Simulation summary

dissociation of adsorbed CH3CHCHCH into adsorbed CH3CCHCH and an adsorbed H atom on Si-terminated PtSi(011) (axes b < a < c) | RPBE//rev-vdW-DF2 (remark: not checked against measurements) | reaction energy relative to isolated adsorbed species, without coadsorbate interactions: 0.19 eV
alpha-quartz SiO2, germanium incorporated on the silicon sublattice next to phosphorus incorporated on the silicon sublattice (Ge_Si–P_Si), charge 0, spin 1/2, about C1 symmetry, nucleus: Ge with 4 O at 1.78 to 2.12 Å, part of the defect and with the most spin | HSE06 (remark: this charge is never the stable one; the isotropic part lacks core polarization) | a_iso(⁷³Ge): -878 MHz | ⁷³Ge axial hyperfine parameter b (defined by A∥ = a + 2b): -15.6 MHz
CoSi2 (space group Fm-3m), cubic fluorite, compressed along [111] with the remaining strain components free to relax | r²SCAN (remark: past the first instability in r2SCAN) | lateral strain ε_lat normal to the plane containing the load axis and [1-10] at 8% longitudinal compressive strain: 2.3 % | lateral strain ε_lat normal to the plane containing the load axis and [1-10] at 10% longitudinal compressive strain: 2.8 % | lateral strain ε_lat normal to the plane containing the load axis and [1-10] at 12% longitudinal compressive strain: 3.5 % | lateral strain ε_lat normal to the plane containing the load axis and [1-10] at 14% longitudinal compressive strain: 4.0 % | lateral strain ε_lat normal to the plane containing the load axis and [1-10] at 16% longitudinal compressive strain: 4.6 % | lateral strain ε_lat normal to the plane containing the load axis and [1-10] at 18% longitudinal compressive strain: 5.4 %
gaseous TaO⁺, triplet, cation of: tantalum monoxide | ωB97X-D3(BJ) | Hirshfeld atomic charge of Ta: 1.23 e | Hirshfeld atomic charge of O: -0.23 e | Hirshfeld spin density on Ta: 2.03 | Hirshfeld spin density on O: -0.03
amorphous InGaZnO4 (cooled at 3 K/ps), O atom (bonded to 3 In and 1 Ga; 2.72 Å from the defect) at an O vacancy holding one H (charge -1; as H on metal; the missing O was bonded to 1 In, 1 Ga and 2 Zn; nearest metals Ga at 1.2 Å, Ga at 1.7 Å, Ga at 2.8 Å, Zn at 3.0 Å and In at 3.3 Å) | r²SCAN (remark: not checked against measurements; a learned potential made the glass; it may ionize in a larger cell; metals trap two of the electrons, and in HSE06 such forms are almost never as stable as charge +1; without the cell's charged background, about 0.2 eV higher per unit of positive charge; with the core hole its sign may differ) | initial-state oxygen 1s core-electron binding energy minus its mean value in the film without defects: 0.31 eV | initial-state O 1s core-level binding energy shift relative to the same atom in the defect-free structure: 0.10 eV
In-doped polar orthorhombic HfO2 (Pca2₁) with In on 6.25% of cation sites and charge-compensating vacancies on 1.56% of O sites, (001) film, -2% biaxial strain, one Hf30In2O63 SQS | r2SCAN+rVV10 | cell volume normalized per cation site: 32.41 Å³ | average polar distortion amplitude per anion, measured from the fluorite positions: 0.279 Å | average in-plane stress (positive = tensile, negative = compressive): -10.2 GPa
ordered Hf0.5Zr0.5O2 (space group Pc), oxygen vacancy (V_O), polar o-phase, (001) planes stacked Hf/Zr/Hf/Zr, q = +2, O site with 2 × d(Hf–O) of 2.04–2.14 Å and 1 × d(Zr–O) of 2.17 Å | r²SCAN (remark: such values missed their lab check) | initial-state ΔEB(O 1s) w.r.t. perfect crystal (one atom at r = 2.8 Å from defect center, higher-valued of 2 site types at this r): 0.34 eV | initial-state O 1s BE shift vs. the perfect crystal (avg. of 2 atoms, 3.0 Å from defect center): 0.28 eV | defect-induced change in the 1s binding energy of one oxygen atom 3.1 Å from the center of the defect (initial-state model, relative to the perfect crystal): 0.28 eV | defect-induced change in the 1s binding energy of one oxygen atom 3.4 Å from the center of the defect (initial-state model, relative to the perfect crystal): 0.29 eV | mean O 1s BE shift vs. defect-free bulk in the initial-state approximation (2 atoms 4.3 Å from the defect centre, lower-valued of 2 groups at this distance): 0.50 eV | initial-state ΔEB(O 1s) w.r.t. perfect crystal (one atom at r = 4.3 Å from defect center, higher-valued of 2 site types at this r): 0.64 eV
non-crystalline Al2O3 with 7.2 surface OH groups per square nanometer, reaction [C6H5O]* + MoCl5 → Cl* + [C6H5O]MoCl4 at a full inhibitor layer of phenol (bound by phenol + OH* → C6H5O* + H2O; 3.6 per nm²), 1.11 nm² supercell, gas pressure 10 Pa | transition-state theory on HSE06-D3(BJ)//r2SCAN+rVV10 (remark: not checked against measurements; from a constrained structure, not a true saddle; its electronic state is in doubt; one patch of a glass that a learned potential made; the constraint may raise the top; the products lie above the transition state; the slab has a lower form; with estimated vibrations) | Arrhenius activation energy at 400 °C, relative to the adsorbed state: 0.98 eV | log k (base 10, k in s⁻¹) for the surface reaction from the adsorbed state at 400 °C: 3.0 | log10 of the reaction probability per impingement at T = 400 °C: -8.9